DFT results

Calculations on the interstitial N2 molecule in InGaZnO4 (amorphous, 270 K/ps cooling) (average over sites adjacent to voids) with HSE06 (remark: a learned potential made the glass; not checked against measurements; a lower hop is often missed; one hop doesn't show how mobile it is) yield an E_mig of the lowest-barrier single jump of N2 at q = 0 of 1.94 eV.